{"formula": "VMn2Ga (110)", "sg": "Fm-3m, #225", "case": "8.1 Å thick", "xc": "PBEsol+DMFT", "largest persistent d-electron local moment in the paramagnet [μB]": 3.318, "maximum instantaneous local moment of a d shell [μB]": 3.523}
{"formula": "Mg2TiAu3", "sg": "P4/mmm", "case": "(101) surface, 9.1 Å film", "xc": "PBEsol+DMFT", "largest persistent d-electron local moment in the paramagnet [μB]": 0.561, "maximum instantaneous local moment of a d shell [μB]": 1.746, "mass enhancement m*/m": 1.313}
{"formula": "Sc2Fe2CSn2", "sg": "C2/m, #12", "xc": "PBEsol+DMFT", "largest persistent d-electron local moment in the paramagnet [μB]": 1.517, "maximum instantaneous local moment of a d shell [μB]": 2.216, "mass enhancement m*/m": 3.144}
{"formula": "Ta3Cr5N4", "sg": "P4mm, #99", "case": "Mo substitutional on Cr (site 5 of 5), Mo doping level: 20%", "xc": "PBEsol+DMFT", "largest persistent d-electron local moment in the paramagnet [μB]": 2.443, "maximum instantaneous local moment of a d shell [μB]": 2.900}
{"formula": "HoTiGe", "sg": "P4/nmm", "xc": "PBEsol+DMFT", "largest persistent d-electron local moment in the paramagnet [μB]": 0.324, "maximum instantaneous local moment of a d shell [μB]": 1.659, "mass enhancement m*/m": 1.225}
{"formula": "CsScMnBr6 (11-20)", "sg": "P312, #149", "case": "3.4 Å thick", "xc": "PBEsol+DMFT", "largest persistent d-electron local moment in the paramagnet [μB]": 4.857, "maximum instantaneous local moment of a d shell [μB]": 4.871}
{"formula": "ZrNbTe4", "sg": "P-3m1, #164", "case": "Ta substitutional on Nb, on 1 of 4 sublattice sites", "xc": "PBEsol+DMFT", "largest persistent d-electron local moment in the paramagnet [μB]": 0.339, "maximum instantaneous local moment of a d shell [μB]": 1.810}
{"formula": "IrCo2 (001)", "sg": "C2/m, #12", "case": "5.8 Å thick", "xc": "PBEsol+DMFT", "largest persistent d-electron local moment in the paramagnet [μB]": 0.905, "maximum instantaneous local moment of a d shell [μB]": 1.683, "mass enhancement m*/m": 2.238}
{"formula": "TiW3N4", "sg": "Imm2", "case": "neutral N interstitial, 32-atom cell", "xc": "PBEsol+DMFT", "largest persistent d-electron local moment in the paramagnet [μB]": 0.059, "maximum instantaneous local moment of a d shell [μB]": 1.452}
{"formula": "Ti2Fe2RhPtAl2", "sg": "P-4m2, #115", "case": "Ru substitutional on Rh, on 1 of 4 sublattice sites", "xc": "PBEsol+DMFT", "largest persistent d-electron local moment in the paramagnet [μB]": 0.524, "maximum instantaneous local moment of a d shell [μB]": 1.727}
{"formula": "TiMnSb (010)", "sg": "Pnma, #62", "case": "3.8 Å thick", "xc": "PBEsol+DMFT", "largest persistent d-electron local moment in the paramagnet [μB]": 3.582, "maximum instantaneous local moment of a d shell [μB]": 3.712}
{"formula": "Mn5ZnGa4", "sg": "P4/mmm, #123", "case": "Ge substitutional on Ga (site 1 of 2), Ge doping level: 12.5%", "xc": "PBEsol+DMFT", "largest persistent d-electron local moment in the paramagnet [μB]": 2.674, "maximum instantaneous local moment of a d shell [μB]": 3.038}